Task: estimate the r2SCAN+rVV10 result for a-HfO$_2$-ZrO$_2$ (40 mol% ZrO$_2$, balance HfO$_2$) (remark: a learned potential made the glass).
Answer: harmonic heat capacity (500 K) 0.381 J/(g K) and harmonic heat capacity (600 K) 0.394 J/(g K)

Task: estimate the r2SCAN+rVV10 result for a-Al$_2$O$_3$-HfO$_2$-Sc$_2$O$_3$ (molar ratio 50:38.7:11.3) (remark: a learned potential made the glass).
Answer: harmonic heat capacity (100 K) 0.164 J/(g K), harmonic heat capacity (150 K) 0.270 J/(g K), harmonic heat capacity (200 K) 0.361 J/(g K), harmonic heat capacity (250 K) 0.434 J/(g K), harmonic heat capacity (300 K) 0.490 J/(g K) and harmonic heat capacity (400 K) 0.565 J/(g K)